Simulation summary

With r2SCAN+rVV10, we obtain for Se_Sn in free-standing puckered monolayer SnSe (remark: a shallow level, mostly set by the cell's size; depends on the cell's size; the same atoms are lower as another defect; one charge is never the lowest in HSE06 (negative U); an unsure charge correction; such values missed their lab check) a (−1/−2) thermodynamic transition level above the valence band edge of 0.54 eV, a (−1/−2) thermodynamic transition level below the conduction band edge of 0.85 eV and a CTL (-1/-2) w.r.t. vacuum of -4.12 eV.
Calculations on the gas-phase reaction TeH(OMe) → TeH + OMe with a collision-limit estimate on ωB97M-V//PBE0-D3(BJ) (remark: not checked against measurements; spin-orbit coupling is treated only roughly) yield an upper-bound log10 k(p→∞) at 200 °C, with k in s⁻¹ of -4.1, an upper-bound log10 k(p→∞) at 300 °C, with k in s⁻¹ of -0.4 and an upper-bound log10 k(p→∞) at 400 °C, with k in s⁻¹ of 2.1.
With PBEsol (partly with r2SCAN force constants) + T-matrix and Boltzmann transport, we obtain for a Cu_Ga center in beta-Ga2O3 (C2/m) (octahedral Ga site, neutral, 2 unpaired electrons, 1e20 defects/cm³, averaged over directions) (remark: the same calculation in r2SCAN missed its lab check; leaves out scattering by the defect's spin or reorientation; probably a little high, from the phonon mesh) a κL reduction at 300 K of 2.7 % and a Δ(1/κ) at 300 K of 1.7 m K/kW.
Calculations on gaseous Me2CO (name: acetone) with ωB97M-V//ωB97X-D3(BJ) yield an IP_vert of 9.67 eV and an adiabatic ionisation potential (AIP) of 9.54 eV.
Calculations on the reaction HfCl4 → HfCl3* + Cl* (dissociative adsorption) on bare α-quartz SiO2(0001), closed by siloxane bridges (1.44 nm² cell) with HSE06-D3(BJ)//r2SCAN+rVV10 (remark: r2SCAN+rVV10 missed its lab check on barriers; a lower path may exist; may be largely strain; the saddle may be that of another motion) yield an activation energy from the adsorbed state of 3.99 eV, a saddle-point energy relative to the separated reactants of 3.43 eV, a ΔE‡_rev of 0.55 eV and an overall barrier height, largest energy difference between any state and a later, higher one of 3.99 eV.
Calculations on the gas-phase reaction SiMe2(NMe2)2 → SiMe(NMe2)2 + Me with PBE0-D3(BJ) yield a reactant Si-C distance to the leaving group of 1.873 Å, a total Wiberg-Mayer bond order to the leaving ligand of 0.84, a reciprocal of the compliance constant of the bond that breaks of 280 N/m, a q_Bader(leaving ligand) in the reactant of -0.72 e and a De to unrelaxed fragments of 423 kJ/mol.
Calculations on the reaction Al-O + H2O → Al-OH + H-O of one molecule with one Al-O bond in amorphous Al2SiO5 (mean over 3 typical bonds) with r2SCAN on r2SCAN+rVV10 geometries (remark: barely checked against measurements; a learned potential made the glass; probably about 0.2 eV too low, to judge by coupled cluster on molecules; the search is unsure in glasses with a metal; at some sites the attacked bond doesn't fully break) yield an E(TS) − E(free molecule) − E(empty glass) of 1.88 eV.
With r2SCAN, we obtain for a Ru_Hf center in monoclinic HfO2 (P21/c) (net spin 2 μB at charge +2 and 3 μB at charge +1) (remark: the host itself traps this carrier about as well; this method missed its lab check) a (+2/+1) thermodynamic transition level above the valence band edge of 0.09 eV and a (+2/+1) thermodynamic transition level below the conduction band edge of 4.50 eV.
With optB88-vdW//rev-vdW-DF2, we obtain for CCCC adsorbed on Co/Si-terminated CoSi(100) (remark: the same calculation in rev-vdW-DF2 missed its lab check) a reaction energy of formation from gaseous CH4 and gaseous H2 of 7.99 eV.
With scalar-relativistic LDA, we obtain for an isolated pair of neutral Sn and Ba atoms (lowest electronic state found, relative to the separate atoms) (remark: not checked against measurements) an interatomic potential at 1.4 Å of 65.57 eV, an interatomic potential at 1.5 Å of 45.47 eV, an interatomic potential at 1.6 Å of 31.29 eV, an interatomic potential at 1.8 Å of 14.18 eV, an interatomic potential at 2 Å of 5.715 eV and an interatomic potential at 2.2 Å of 1.627 eV.
Calculations on gas-phase cleavage of CH3CF2CH3⁺ into CH3CF2 and CH3 with charge retention on CH3 (parent molecule: 2,2-difluoropropane) with ωB97M-V//ωB97X-D3(BJ) (remark: not checked against measurements) yield a reaction energy for dissociation at 0 K of 2.76 eV.
With RPBE//rev-vdW-DF2, we obtain for the reaction MoO(NH2)Cl4* + H* → MoO(NH2)Cl3* + HCl* on Mo/N-terminated β-Mo2N(001) (remark: this method puts whole depositions too far uphill) a ΔrE for separately adsorbed species of -1.24 eV.
With CCSD(T)//PBE0-D3(BJ), we obtain for the gas-phase reaction Al(Me-amd)Cl2 → Al(CH3)Cl2 + CH3NCNCH3 (Me-amd: N,N'-dimethylacetamidinate) (remark: the same calculation in ωB97M-V missed its lab check on main-group barriers; the saddle lies below the separated products; a bond opens before this saddle, over an unknown barrier) an activation enthalpy at 298 K (one step) of 256.5 kJ/mol.
With optB88-vdW//rev-vdW-DF2, we obtain for the decomposition of surface-bound CHC(O)CH2O to surface-bound CH2C(CH)O and oxygen adatom on Cu(111) (remark: the same calculation in rev-vdW-DF2 missed its lab check) an ETS − EIS, with the adsorbed reactant as initial state of 1.04 eV.
Calculations on AlH2F adsorbed on Rh(111) with RPBE//rev-vdW-DF2 (remark: the same calculation in rev-vdW-DF2 missed its lab check; a bond is so stretched that an adsorbate may be little more than its pieces) yield a ΔE_ads (negative for stable adsorption) of -2.95 eV and an E_f [reference phases: Al(s), HF(g), H2(g)] of -3.37 eV.
Calculations on an intermediate of the gas-phase ligand exchange Co(CH2CHCH2)(CO)3 + Al(CH3)2Cl → CoCl(CO)3 + Al(CH2CHCH2)(CH3)2 (singlet, with both the old and the new bonds) with ωB97X-D3(BJ) yield an entropy change from the isolated reactants at 298 K and 1 bar of -184.9 J/(mol K) and a Hirshfeld charge of the first reactant fragment of 0.12 e.
Calculations on a surface Co atom (bonded to 7 Si, and to I of the adsorbate; 0.4 Å below the adsorbate-free surface's top heavy atom) beside intact adsorbed SiH2I2 on clean Si-Co-Si trilayer-terminated CoSi2(111) (coverage 0.91 per nm²) with PBEsol ΔSCF on r2SCAN+rVV10 geometries (remark: its lab check passed, but had no case like this; its calibration, in a metal, may not carry over; at best metastable, as a reacted form is lower) yield a Co 2p3/2 BE (vs. EF, one-point calibration to experiment) of 778.27 eV.
Calculations on a surface Ru atom (bonded to 9 Ru, and to Cl of the adsorbate; 1.2 Å below the adsorbate-free surface's top heavy atom; one of 3 alike) beside reacted SiMe2Cl2 (split into C2H6ClSi (on O and Ru) and Cl (on Ru)) on Ru(0001) surface with a 1/4 ML p(2×2) oxygen adlayer in hcp hollow sites (coverage 0.99 per nm²) with r2SCAN on r2SCAN+rVV10 geometries (remark: other products may be lower) yield a ground-state partial charge on Ru from Bader analysis of 0.10 e, a Bader charge on core-ionised Ru, counting the hole's positive charge of -0.19 e and a spread of initial-state Ru 3d5/2 binding-energy shifts over like sites (maximum minus minimum) of 0.09 eV.
Calculations on one impact of a neutral 35 eV Ar atom on clean (100) surface of silicon with buckled dimers in a p(2×2) arrangement (incident along the normal, aimed at a point 0.1 Å from the highest Si atom, on a line that passes 0.10 Å from Si at the top and 1.82 Å from Si 1.4 Å below the top, slab at 0 K, depths below the host's highest atom, negative above it) with r2SCAN molecular dynamics (remark: one trajectory, not a mean) yield a lattice kinetic energy of the slab at time 1 fs of 0.00 eV, a lattice kinetic energy of the slab at time 6 fs of 0.00 eV, a lattice kinetic energy of the slab at time 11 fs of 0.01 eV, a lattice kinetic energy of the slab at time 16.2 fs of 0.22 eV, a lattice kinetic energy of the slab at time 22 fs of 7.41 eV and a lattice kinetic energy of the slab at time 42 fs of 26.42 eV.
Calculations on Al3Sc (110) (Pm-3m) (outer planes as cut: Al2/AlSc/Al2/AlSc at depths of 0.0/1.4/2.9/4.3 Å) with r2SCAN+rVV10//rev-vdW-DF2 (remark: not checked against measurements) yield a work function φ of 4.15 eV.
With r2SCAN, we obtain for wurtzite AlN doped with 4.17% B on the cation sites ((0001) film at -3% biaxial strain, one quasi-random Al46B2N48 cell) (remark: not checked against measurements) a unit-cell parameter a of 2.993 Å and a lattice parameter c of 5.023 Å.
With RPBE, we obtain for the Si adatom on a Mn5Si3-type Ti5Si3(0001) surface terminated by both Si and Ti atoms (ideal cut, lowest-energy termination) (remark: not checked against measurements; uses lower magnetic states in which it wasn't relaxed) an effective formation energy with chemical potentials set by the stoichiometric bulk crystal at 300 °C of 1.21 eV.
With r2SCAN+rVV10//rev-vdW-DF2, we obtain for the decomposition of surface-bound CH2C(O)CC(C)O to surface-bound CHC(O)CC(C)O and hydrogen adatom on Mo(321) (remark: the same calculation in rev-vdW-DF2 missed its lab check) an ETS − EIS, with the adsorbed reactant as initial state of 0.40 eV.
With harmonic transition-state theory on RPBE//rev-vdW-DF2, we obtain for the reaction Al(iPr-amd)I* → Al(iPr-amd)* + I* on Al/Ni-terminated NiAl(110) (iPr-amd: N,N'-diisopropylacetamidinate) a log10 of the reverse rate coefficient in s⁻¹ per surface site at 300 °C, for unit coverages of the reacting species of 8.6.